formula; method; remark; result
reaction MoO(CH₃)Cl₂* + H* → MoOCl₂* + CH₄* on the Mo(110) surface; harmonic transition-state theory on RPBE//rev-vdW-DF2; "a bond is so stretched that an adsorbate may be little more than its pieces; a lower path, on which other bonds change too, may exist; the barrier may be far too high, as the path may not begin at the reactant's lowest pose; further bonds break past the saddle"; "common logarithm of the rate constant of the forward reaction in s⁻¹ per site, at 200 °C and unit coverages -5.0; common logarithm of the rate constant of the forward reaction in s⁻¹ per site, at 300 °C and unit coverages -1.9; common logarithm of the rate constant of the forward reaction in s⁻¹ per site, at 400 °C and unit coverages 0.4"
elementary step BH₂OH* + * → BH₂* + OH* on Ru(0001); harmonic transition-state theory on RPBE//rev-vdW-DF2; -; "200 °C forward rate constant, log10(k/s⁻¹) -1.5; 300 °C forward rate constant, log10(k/s⁻¹) 1.1; 400 °C forward rate constant, log10(k/s⁻¹) 2.9; log10 kb (s⁻¹ per site, unit coverages) at 300 °C 8.3; log₁₀ of the surface reaction probability per collision from the gas phase at 300 °C -4.3"